We ran LAK + Landauer transport on the C40 VSi2(0001) / 4 atomic planes of hcp Ru(0001) / C40 VSi2(0001) junction (listed from the bottom up, matched at 1:3:1 surface cells, strained by up to 2.2%, close-packed rows parallel) (remark: the same calculation in r2SCAN missed its lab check on sharp joins of pure metals; an idealized interface) and found that its specific resistance (resistance × area) is 4.97 fΩ m², its average reflection probability R is 64.5 % and its Landauer conductance per unit area is 0.1298 ×10¹⁵ S/m².
When the fcc Ir Σ13(431)/[-111] STGB is calculated with PBEsol with spin–orbit coupling + Landauer transport (remark: the same calculation in r2SCAN missed its lab check), the specific resistance (resistance × area) is 0.658 fΩ m², the average reflection probability R is 55.8 % and the Landauer conductance per unit area is 0.8480 ×10¹⁵ S/m².
When the Σ83 (735)[11-2] symmetric tilt grain boundary in CsCl-type RhAl is calculated with r2SCAN + Landauer transport (remark: this method missed its lab check on pure metals' clean boundaries; may not be converged), the specific resistance (resistance × area) is 3.33 fΩ m², the average reflection probability R is 58.5 % and the Landauer conductance per unit area is 0.1755 ×10¹⁵ S/m².
When the Σ37 (743)[-111] symmetric tilt grain boundary in bcc Mo is calculated with r2SCAN + Landauer transport (remark: this method missed its lab check; may not be converged), the specific resistance (resistance × area) is 0.740 fΩ m², the average reflection probability R is 46.9 % and the Landauer conductance per unit area is 0.6343 ×10¹⁵ S/m².
We ran LAK + Landauer transport on CsCl-structure RuSi(110) / 7-plane N-terminated rock-salt TiN(111) / CsCl-structure RuSi(110) (listed from the bottom up, matched at 7:11:7 surface cells, strained by up to 2.6%, each crystal's close-packed rows turned from the last one's by 17° then 17°) (remark: the same calculation in r2SCAN missed its lab check on sharp joins of pure metals; an idealized interface) and found that its specific resistance (resistance × area) is 8.43 fΩ m², its average reflection probability R is 77.6 % and its Landauer conductance per unit area is 0.09202 ×10¹⁵ S/m².
We ran PBEsol + Landauer transport on a pair of cubic L1_2 Al3Sc(111) leads joined through 8.1 × 10¹⁴ atoms cm⁻² of hydrogen (listed from the bottom up, close-packed rows parallel, the two leads aligned) (remark: the same calculation in r2SCAN missed its lab check on sharp joins of pure metals; an idealized interface; a lower structure may exist) and found that its specific resistance (resistance × area) is 0.759 fΩ m², its average reflection probability R is 29.1 % and its Landauer conductance per unit area is 0.3836 ×10¹⁵ S/m².
When the asymmetric 56° grain boundary (-1 1 -10)/(1 0 1) in C11b WSi2 is calculated with r2SCAN + Landauer transport (remark: this method missed its lab check on pure metals' clean boundaries; a lower structure may exist; sensitive to the cell, as the crystal has few channels), the specific resistance (resistance × area) is 14.0 fΩ m², the 1 − T̄ for electrons incident from the (-1 1 -10) grain (T̄ = mean transmission probability) is 67.9 %, the 1 − T̄ for electrons incident from the (1 0 1) grain (T̄ = mean transmission probability) is 67.0 % and the Landauer conductance per unit area is 0.04803 ×10¹⁵ S/m².
When the Rh-Rh contact between fcc (001) faces with interfacial Cl at 6.9 at/nm² (listed from the bottom up, close-packed rows parallel) is calculated with PBEsol + Landauer transport (remark: the same calculation in r2SCAN missed its lab check on sharp joins of pure metals; an idealized interface), the specific resistance (resistance × area) is 0.522 fΩ m², the average reflection probability R is 55.2 % and the Landauer conductance per unit area is 1.056 ×10¹⁵ S/m².
We ran PBEsol + Landauer transport on the (21-31) twinning boundary in Ru (hcp) (remark: the same calculation in r2SCAN missed its lab check) and found that its specific resistance (resistance × area) is 0.767 fΩ m², its average reflection probability R is 53.6 % and its Landauer conductance per unit area is 0.6991 ×10¹⁵ S/m².
When the (32-52) twin boundary in WC-type WC is calculated with r2SCAN + Landauer transport (remark: this method missed its lab check on pure metals' clean boundaries), the specific resistance (resistance × area) is 5.33 fΩ m², the average reflection probability R is 59.3 % and the Landauer conductance per unit area is 0.1113 ×10¹⁵ S/m².
When the Σ75 (7-51)[11-2] symmetric tilt grain boundary in rock-salt ZrN is calculated with r2SCAN + Landauer transport (remark: this method missed its lab check on pure metals' clean boundaries; may not be converged), the specific resistance (resistance × area) is 1.14 fΩ m², the average reflection probability R is 56.3 % and the Landauer conductance per unit area is 0.4945 ×10¹⁵ S/m².
When the fcc Cu(111) / Hf-terminated CuAl2-type Hf2Si(110) junction (listed from the bottom up, matched at 13:3 surface cells, strained by up to 0.9%, each crystal's close-packed rows turned from the last one's by 11°) is calculated with PBEsol + Landauer transport (remark: the same calculation in r2SCAN missed its lab check on sharp joins of pure metals; an idealized interface), the specific resistance (resistance × area) is 3.64 fΩ m², the average reflection probability R for electrons incident from the lower Cu side is 84.4 %, the R̄ (incident from the upper Hf2Si) is 42.6 % and the Landauer conductance per unit area is 0.1743 ×10¹⁵ S/m².
We ran LAK + Landauer transport on the Σ11 (77-1)/(-5-57)[1-10] asymmetric tilt grain boundary in fcc Ag (remark: the same calculation in r2SCAN missed its lab check; a lower structure may exist) and found that its specific resistance (resistance × area) is 0.168 fΩ m², its 1 − T̄ for electrons incident from the (77-1) grain (T̄ = mean transmission probability) is 14.8 %, its 1 − T̄ for electrons incident from the (-5-57) grain (T̄ = mean transmission probability) is 11.1 % and its Landauer conductance per unit area is 0.7716 ×10¹⁵ S/m².
When the Σ27 (115)[1-10] symmetric tilt grain boundary in fluorite CoSi2 is calculated with LAK + Landauer transport (remark: the same calculation in r2SCAN missed its lab check on pure metals' clean boundaries), the specific resistance (resistance × area) is 1.35 fΩ m², the average reflection probability R is 51.5 % and the Landauer conductance per unit area is 0.3819 ×10¹⁵ S/m².
When the Σ41 (540)[001] symmetric tilt grain boundary in fcc Cu is calculated with PBEsol + Landauer transport (remark: the same calculation in r2SCAN missed its lab check; a lower structure may exist; may depend on the cell's size), the specific resistance (resistance × area) is 0.0576 fΩ m², the average reflection probability R is 6.31 % and the Landauer conductance per unit area is 1.097 ×10¹⁵ S/m².
We ran PBEsol + Landauer transport on the NiSi (221) twin boundary (MnP type) (remark: the same calculation in r2SCAN missed its lab check on pure metals' clean boundaries; a lower structure may exist) and found that its specific resistance (resistance × area) is 1.65 fΩ m², its average reflection probability R is 50.6 % and its Landauer conductance per unit area is 0.3071 ×10¹⁵ S/m².
When the hcp Ru(0001) / about 10 Å of melt-quenched Ta2ON / hcp Ru(0001) junction (the lowest in energy of 3 small samples, listed from the bottom up, close-packed rows parallel) is calculated with PBEsol + Landauer transport (remark: the same calculation in r2SCAN missed its lab check on sharp joins of pure metals; a learned potential made the glass), the specific resistance (resistance × area) is 5.26 fΩ m², the average reflection probability R is 89.8 % and the Landauer conductance per unit area is 0.1707 ×10¹⁵ S/m².
We ran LAK + Landauer transport on the Σ55 (756)[11-2] symmetric tilt grain boundary in fcc Al (remark: the same calculation in r2SCAN missed its lab check) and found that its specific resistance (resistance × area) is 0.332 fΩ m², its average reflection probability R is 31.2 % and its Landauer conductance per unit area is 0.9409 ×10¹⁵ S/m².
We ran PBEsol + Landauer transport on the Ti-terminated C49 TiSi2(010) / 3.2 O atoms per nm² / Si2-terminated C49 TiSi2(010) junction (listed from the bottom up, close-packed rows parallel) (remark: the same calculation in r2SCAN missed its lab check on sharp joins of pure metals; an idealized interface; may not be converged) and found that its specific resistance (resistance × area) is 10.6 fΩ m², its average reflection probability R is 70.2 % and its Landauer conductance per unit area is 0.06631 ×10¹⁵ S/m².
We ran PBEsol + Landauer transport on the Al-terminated θ-CuAl2(110) / 11.5 Cl atoms per nm² / Al2-terminated θ-CuAl2(110) junction (listed from the bottom up, close-packed rows parallel) (remark: the same calculation in r2SCAN missed its lab check on sharp joins of pure metals; an idealized interface; may not be converged; tunneling, so only an order of magnitude; a lower structure may exist) and found that its specific resistance (resistance × area) is 1520 fΩ m², its average reflection probability R is 99.9 % and its Landauer conductance per unit area is 0.0006596 ×10¹⁵ S/m².
When the Σ19 (532)[-111] symmetric tilt grain boundary in bcc W is calculated with LAK + Landauer transport (remark: the same calculation in r2SCAN missed its lab check), the specific resistance (resistance × area) is 1.34 fΩ m², the average reflection probability R is 49.4 % and the Landauer conductance per unit area is 0.3691 ×10¹⁵ S/m².
We ran LAK + Landauer transport on the Σ59 (7-13)[11-2] symmetric tilt grain boundary in rock-salt TaC (remark: the same calculation in r2SCAN missed its lab check on pure metals' clean boundaries) and found that its specific resistance (resistance × area) is 1.37 fΩ m², its average reflection probability R is 59.1 % and its Landauer conductance per unit area is 0.4309 ×10¹⁵ S/m².
We ran LAK + Landauer transport on the C11b MoSi2 grain boundary (asymmetric, 50°, planes (-3 0 1)/(-5 -1 8)) (remark: the same calculation in r2SCAN missed its lab check on pure metals' clean boundaries; sensitive to the cell, as the crystal has few channels; a form of nearly equal energy has another resistance) and found that its specific resistance (resistance × area) is 73.9 fΩ m², its 1 − T̄ for electrons incident from the (-3 0 1) grain (T̄ = mean transmission probability) is 88.4 %, its 1 − T̄ for electrons incident from the (-5 -1 8) grain (T̄ = mean transmission probability) is 89.8 % and its Landauer conductance per unit area is 0.01206 ×10¹⁵ S/m².
When the asymmetric 33.6° grain boundary (-2 -13 5)/(-3 -3 2) (Σ33) in CsCl-type IrAl is calculated with r2SCAN + Landauer transport (remark: this method missed its lab check on pure metals' clean boundaries; a lower structure may exist; a form of nearly equal energy has another resistance; may not be converged), the specific resistance (resistance × area) is 8.80 fΩ m², the 1 − T̄ for electrons incident from the (-2 -13 5) grain (T̄ = mean transmission probability) is 73.6 %, the 1 − T̄ for electrons incident from the (-3 -3 2) grain (T̄ = mean transmission probability) is 72.6 % and the Landauer conductance per unit area is 0.08312 ×10¹⁵ S/m².
When the CsCl-type NiAl(110) / about 10 Å of melt-quenched Ti2ON / CsCl-type NiAl(110) junction (the lowest in energy of 3 small samples, listed from the bottom up, close-packed rows parallel) is calculated with r2SCAN + Landauer transport (remark: this method missed its lab check on sharp joins of pure metals; a learned potential made the glass), the specific resistance (resistance × area) is 4.36 fΩ m², the average reflection probability R is 81.9 % and the Landauer conductance per unit area is 0.1876 ×10¹⁵ S/m².
We ran r2SCAN + Landauer transport on the a fault with a vector of about [0.65 -0.65 0.5], which began as the antiphase boundary on (1 1 0) with displacement vector 1/2[1 -1 1] in CsCl-type OsAl (remark: this method missed its lab check on pure metals' clean boundaries; it slid to another displacement vector as it relaxed) and found that its specific resistance (resistance × area) is 1.47 fΩ m², its average reflection probability R is 66.7 % and its Landauer conductance per unit area is 0.4527 ×10¹⁵ S/m².
We ran PBEsol + Landauer transport on the bcc Mo(110) / about 10 Å of melt-quenched W2N / bcc Mo(110) junction (the lowest in energy of 3 small samples, listed from the bottom up, close-packed rows parallel) (remark: the same calculation in r2SCAN missed its lab check on sharp joins of pure metals; a learned potential made the glass; the film has reacted with the leads) and found that its specific resistance (resistance × area) is 2.97 fΩ m², its average reflection probability R is 78.1 % and its Landauer conductance per unit area is 0.2626 ×10¹⁵ S/m².
When the fluorite-type NiSi2(111)/C (8 nm⁻²)/NiSi2(111) junction with both leads Si-terminated (listed from the bottom up, close-packed rows parallel, the two leads aligned) is calculated with PBEsol + Landauer transport (remark: the same calculation in r2SCAN missed its lab check on sharp joins of pure metals; an idealized interface; a lower structure may exist), the specific resistance (resistance × area) is 2.73 fΩ m², the average reflection probability R is 62.6 % and the Landauer conductance per unit area is 0.2288 ×10¹⁵ S/m².
We ran PBEsol + Landauer transport on the (10-13)[1-210] symmetric tilt grain boundary in AlB2-type TiB2 (remark: the same calculation in r2SCAN missed its lab check on pure metals' clean boundaries; its magnetic state is unsure) and found that its specific resistance (resistance × area) is 3.80 fΩ m², its average reflection probability R is 53.4 % and its Landauer conductance per unit area is 0.1405 ×10¹⁵ S/m².
When the fcc iridium (111) junction with a 4-atomic-plane rock-salt HfN(001) liner (listed from the bottom up, matched at 5:3:5 surface cells, strained by up to 2.7%, each crystal's close-packed rows turned from the last one's by 14° then 14°, the two leads aligned) is calculated with PBEsol with spin–orbit coupling + Landauer transport (remark: the same calculation in r2SCAN missed its lab check on sharp joins of pure metals; an idealized interface), the specific resistance (resistance × area) is 21.8 fΩ m², the average reflection probability R is 97.6 % and the Landauer conductance per unit area is 0.04480 ×10¹⁵ S/m².
We ran r2SCAN + Landauer transport on the N-terminated rock-salt TaN(111)/fcc Ir(111) interface (listed from the bottom up, matched at 3:4 surface cells, strained by up to 0.5%, each crystal's close-packed rows turned from the last one's by 30°) (remark: this method missed its lab check on sharp joins of pure metals; an idealized interface) and found that its specific resistance (resistance × area) is 1.99 fΩ m², its mean probability of reflection for electrons arriving from the underlying TaN is 76.7 %, its electron reflection coefficient R (mean), top Ir side incidence is 79.2 % and its Landauer conductance per unit area is 0.3919 ×10¹⁵ S/m².
We ran r2SCAN + Landauer transport on the CsCl-type NiAl(110) / 12.1 N atoms per nm² / CsCl-type NiAl(110) junction (listed from the bottom up, close-packed rows parallel) (remark: this method missed its lab check on sharp joins of pure metals; an idealized interface; it has moments that may be an artifact; a lower structure may exist) and found that its specific resistance (resistance × area) is 3.47 fΩ m², its average reflection probability R is 78.1 % and its Landauer conductance per unit area is 0.2248 ×10¹⁵ S/m².